Relaxed structures from a DFT study of the reaction AlH3(N(CH3)3)* → AlH3* + N(CH3)3* on Al-terminated Al3Ti(110) precovered with 7.1 Br per nm²

They can include metastable forms and reference structures, such as a clean host or a free molecule. Learned potentials proposed many of the starting structures, and made any amorphous part.

A slab (Al66Br10Ti18), relaxed in rev-vdW-DF2 with the first 48 atoms held:
94
Lattice="10.842 0 0 -2.7105 12.9145 0 0 0 27.5" pbc="T T F"
Al 1.355 2.152 6
Al 4.066 2.152 6
Al 6.776 2.152 6
Al 9.487 2.152 6
Al -1.355 6.457 6
Al 1.355 6.457 6
Al 4.066 6.457 6
Al 6.776 6.457 6
Al -1.355 10.762 6
Al 1.355 10.762 6
Al 4.066 10.762 6
Al 6.776 10.762 6
Al 0 0 7.355
Ti 2.711 0 7.355
Al 5.421 0 7.355
Ti 8.132 0 7.355
Ti 0 4.305 7.355
Al 2.71 4.305 7.355
Ti 5.421 4.305 7.355
Al 8.132 4.305 7.355
Al 0 8.61 7.355
Ti 2.711 8.61 7.355
Al 5.421 8.61 7.355
Ti 8.131 8.61 7.355
Al 1.355 2.152 8.71
Al 4.066 2.152 8.71
Al 6.776 2.152 8.71
Al 9.487 2.152 8.71
Al -1.355 6.457 8.71
Al 1.355 6.457 8.71
Al 4.066 6.457 8.71
Al 6.776 6.457 8.71
Al -1.355 10.762 8.71
Al 1.355 10.762 8.71
Al 4.066 10.762 8.71
Al 6.776 10.762 8.71
Ti 0 0 10.066
Al 2.711 0 10.066
Ti 5.421 0 10.066
Al 8.132 0 10.066
Al 0 4.305 10.066
Ti 2.71 4.305 10.066
Al 5.421 4.305 10.066
Ti 8.132 4.305 10.066
Ti 0 8.61 10.066
Al 2.711 8.61 10.066
Ti 5.421 8.61 10.066
Al 8.131 8.61 10.066
Al 9.483 2.144 11.361
Al 1.355 2.158 11.407
Al 4.079 2.152 11.382
Al 6.795 2.153 11.398
Al 1.371 6.445 11.389
Al 4.09 6.46 11.382
Al 6.798 6.5 11.444
Al 4.045 10.72 11.424
Al -1.366 10.785 11.372
Al 6.742 10.758 11.382
Al -1.327 6.456 11.531
Al 1.343 10.768 11.525
Ti 2.714 0.043 12.709
Ti 0.023 4.289 12.746
Ti 5.424 4.306 12.743
Ti 8.126 0.001 12.801
Al 0.007 8.641 12.828
Ti 2.707 8.593 12.793
Ti 8.148 8.629 12.811
Al 0.023 0.043 12.945
Al 8.124 4.301 12.895
Al 5.418 8.59 12.852
Al 2.713 12.896 12.904
Al 2.709 4.27 12.967
Al 9.58 2.257 13.945
Al 4.072 2.126 14.035
Al 6.677 2.22 14.019
Al -1.239 10.8 14.039
Al 1.178 6.471 14.066
Al 3.921 6.462 14.078
Al 4.23 10.832 14.124
Al 6.908 10.795 14.067
Al 1.412 2.113 14.166
Al 6.629 6.281 14.228
Al 0.785 12.307 15.116
Br 8.364 7.613 15.224
Br 2.369 9.805 15.272
Al -0.186 4.512 15.483
Br 8.19 1.141 15.698
Br 5.838 10.437 16.249
Br 5.035 6.456 16.288
Br -0.876 10.892 16.516
Br 1.282 2.736 16.604
Br 1.027 6.527 16.553
Br 4.615 0.499 16.85
Br 8.824 4.489 16.938
